Simulation summary

solution-phase reaction HCl + Si(OH)(SiH3)3 → SiCl(OH)(SiH3)2 + SiH4 (solvent: water), 1 mol dm⁻³ in pure water, undissociated forms, no explicit solvent by ωB97M-V/SMD//B3LYP-D4 (remark: checked against only a few measurements) → ΔG of reaction (25 °C) -106.4 kJ/mol, electronic energy of reaction -104.8 kJ/mol